When TaRh [P4/mmm] is calculated with DFT (PBEsol), the C13 is 192.7 GPa, the C33 is 428.4 GPa, the C44 is 122.8 GPa, the isotropic Poisson ratio (VRH) is 0.339, the longitudinal acoustic velocity (polycrystalline average) is 5.036 km/s and the polycrystalline transverse sound velocity is 2.484 km/s. When Fe6IrSi [R-3m] (constrained to the Fe6IrGa lattice) is calculated with DFT (PBEsol), the C13 is 109.0 GPa, the C33 is 370.3 GPa, the C44 is 61.74 GPa, the maximum spin magnetic moment on a single atom is 2.519 μ_B, the isotropic Poisson ratio (VRH) is 0.333 and the longitudinal acoustic velocity (polycrystalline average) is 5.387 km/s.